DFT results

Within DFT (PBE), a (100)-oriented CsPbBr3 surface in I4/mcm (7.9 Å thick) is found to have an electron affinity of 3.11 eV.

Within DFT (PBE), a (100)-oriented ordered CdSe0.5S0.5 surface in Pmn21 (8.6 Å thick) is found to have an electron affinity of 4.36 eV.

Within DFT (PBE), an atomically thin sheet of In2Ga4SeS5 is found to have an electron affinity of 4.40 eV.

Within PBE+rVV10L, a (110)-oriented CoSbO4 surface in Imma (4.2 Å thick) is found to have an electron affinity of 5.20 eV.

Within HSE06@PBE, a (001)-oriented tetragonal CaWO4 surface (11.5 Å thick) is found to have an electron affinity of 3.04 eV.

A slab cut parallel to the (100) plane of SiO2 (thickness ≈ 8 Å, S substituted for the outermost O) was studied in DFT (PBE), where its electron affinity equals 3.66 eV.

Within DFT (PBEsol), a (001)-oriented scheelite-type NaO4I surface in I41/a (5.9 Å thick) is found to have an electron affinity of 5.84 eV.

A slab cut parallel to the (001) plane of Al2Si2O7 (~9 Å thick, indexed on the ordered crystal's axes) was studied in hybrid DFT (HSE06), where its electron affinity equals 1.70 eV.

Within DFT (PBEsol), a (100)-oriented bronze-phase TiO2 surface (17.6 Å thick) is found to have an electron affinity of 4.79 eV. Experimentally, TiO2 (phase not stated) has an electron affinity of 4.1 eV.

Within DFT (PBEsol), the (11-20) surface of Cs2FI in R-3m (7.2 Å film) is found to have an electron affinity of 0.86 eV.

a (11-20)-oriented ordered Ga0.5Al1.5O3 surface in R-3 (9.8 Å thick) was studied in hybrid DFT (HSE06), where its electron affinity equals 3.74 eV.

a (11-20)-oriented 2H-GaAs surface (4.1 Å thick) was studied in RPBE, where its electron affinity equals 3.37 eV. Experiment gives GaAs (cubic, F-43m) an electron affinity of 4.07 eV.

a (11-20)-oriented Li4PCl surface in R-3m (4.2 Å thick) was studied in DFT (PBEsol), where its electron affinity equals 2.20 eV.

a (0001)-oriented 4H-Ge surface (H-passivated thin film, t = 13.4 Å) was studied in revPBE, where its electron affinity equals 4.11 eV.

An atomically thin sheet of Ga4Te2SeS in Pm (thickness 1 layer) was studied in HSE06@PBE (remark: doubtful), where its electron affinity equals 3.83 eV.

The (100) surface of Ga2S3 in Imm2 (9.1 Å film) was studied in hybrid DFT (HSE06), where its electron affinity equals 3.60 eV.

a (001)-oriented LuTaO4 surface in P2/c (10.5 Å thick) was studied in DFT (PBE), where its electron affinity equals 2.96 eV.

The (111) surface of Na2Te in Fm-3m (16.4 Å film) was studied in revPBE, where its electron affinity equals 1.60 eV.

The (010) surface plane of sinoite (Si2N2O) (8.3 Å thick) was studied in DFT (r2SCAN), where its electron affinity equals 3.28 eV.

a (11-20)-oriented ordered ZnSe0.5Te0.5 surface in P3m1 (8.2 Å thick) was studied in PW91, where its electron affinity equals 3.51 eV.

Within DFT (PBE), a slab cut parallel to the (010) plane of CdAs (thickness ≈ 8 Å) is found to have an electron affinity of 3.86 eV.

a (110)-oriented chalcopyrite ZnGeP2 surface (5.8 Å thick) was studied in DFT (PBE), where its electron affinity equals 5.07 eV. Measurements on ZnGeP2 (I-42d) find an electron affinity of 3.58 eV.

Within DFT (LDA), an atomically thin sheet of alpha-SnO (2-layer) is found to have an electron affinity of 3.95 eV. In experiments on SnO (P4/nmm), the electron affinity is 3.8 eV (printed film about 4 nm thick, UPS).

Within LAK, a (100)-oriented BaSeO4 surface in Pnma (13.7 Å thick) is found to have an electron affinity of 1.88 eV.

An atomically thin sheet of GeSe2 was studied in DFT (r2SCAN), where its electron affinity equals 4.31 eV.

a (010)-oriented Sn2SiGe3 surface in Cm (H-passivated thin film, t = 4.2 Å) was studied in DFT (PBEsol), where its electron affinity equals 3.20 eV.

a (100)-oriented ordered In0.4Al0.6P surface in Imm2 (6.0 Å thick) was studied in hybrid DFT (HSE06), where its electron affinity equals 4.73 eV.

Within HSEsol, a (11-20)-oriented InGaPAs surface in P3m1 (4.1 Å thick) is found to have an electron affinity of 3.53 eV.

The (11-20) surface of GaAlN2 in R3m (9.5 Å film) was studied in HSE06@PBE, where its electron affinity equals 3.37 eV.

a (11-20)-oriented alpha-LiAlO2 surface in R-3m (8.4 Å thick) was studied in DFT (PBEsol), where its electron affinity equals 2.31 eV.

A slab cut parallel to the (11-20) plane of ordered Sc0.5Al0.5N (≈9-Å-thick layer, film plane {110} in the underlying cubic frame, outermost Al exchanged for Ga) was studied in DFT (r2SCAN), where its electron affinity equals 2.78 eV.

Within rev-vdW-DF2, a sheet of GeSiO3 in R-3 (2 layers) is found to have an electron affinity of 2.46 eV.